Computed values

[PBE] PbGe7 (Pmm2): formation enthalpy = 0.1 eV per atom
[MACE-MPA-0 (machine-learned potential)] ordered In0.5Al0.5 (#221) (remark: without LO-TO splitting): highest phonon wavenumber at q = 0 (without LO–TO splitting) = 148 1/cm
[WC] B4NPAs2 (#111) (remark: doubtful: the gap is so narrow that the bands may be inverted): electron effective mass m* = 0.34 m0
[PBEsol] In2NSb (#156): mean atomic volume = 23 Å^3/atom